Compound & System & Theory & Remark & Stable charge state q for any EF in the a-InGaZnO4 gap [e] \\
\hline
Ge on Ga's site with added H near the interface of amorphous SiO2 on amorphous InGaZnO4 (model 2) & 4.1 Å into the amorphous InGaZnO4 from interface 1 & HISS & one site in one model; shallow levels aren't counted & 2 \\